Simulation summary

Calculations on the reaction BH2* → BH* + H* (decomposition of an adsorbed fragment; the group's H moves to a surface Ge atom that is three or more bonds from its site, and its B atom bonds to a surface Ge atom that is two bonds from its site) at the two atoms of one dimer (Ge-BH2 and Ge-H) on otherwise clean Ge(001)-2×1 under −1.5% in-plane strain (periodic surface cell, 2.48 nm²) with HSE06-D3(BJ)//r2SCAN+rVV10 (remark: not checked against measurements; the surface rearranged as it relaxed) yield an E_rxn to the product, at the best site located of 0.58 eV. With RPBE//rev-vdW-DF2, we obtain for cyclo[CH2CH2CHCHCH]* → CpH* + H* on Ir(111) (remark: not checked against measurements) a surface reaction energy ΔE, each adsorbate in its own cell of -0.32 eV. With RPBE//rev-vdW-DF2, we obtain for the reaction acac* + NH3* → Hacac* + NH2* on Cu(111) (Hacac: acetylacetone (enol), acac: acetylacetonate) (remark: not checked against measurements) a surface reaction energy ΔE, each adsorbate in its own cell of 0.28 eV. With RPBE//rev-vdW-DF2, we obtain for the surface reaction PF(ads) → F(ads) + P(ads) on Al/Ir-terminated IrAl(110) (remark: not checked against measurements; an adsorbate has partly split) a surface reaction energy ΔE, each adsorbate in its own cell of -0.03 eV.